DFT results

| Formula | System | Theory | Remark | Result |
|---|---|---|---|---|
| relaxed Si0.25Ge0.75(001) capped with SiO2 | O atom (bonded to 2 Si at 1.61 to 1.68 Å with an angle of 119°; 3.1 Å from the defect's centre; 0.4 Å into the amorphous SiO2 from the interface) at a Ge dangling bond (backed by two Si and one Ge) (charge -1; 0.9 Å into the Si0.25Ge0.75 from the interface) in a stack | HSE06 ΔSCF | atoms' shifts narrowly missed their lab check; one small model of the interface; the alloy is an ordered stand-in | core-level O 1s binding-energy shift (relative to the same atom without the defect) -0.57 eV |
| gaseous Ni(OH)(iPr-amd) | name: (N,N'-diisopropylacetamidinato)(hydroxo)nickel | B2GP-PLYP-D3(BJ)//ωB97X-D3(BJ) | not checked against measurements | vertical ionization energy 7.69 eV; adiabatic electron affinity 1.40 eV; anion vertical detachment energy 1.67 eV |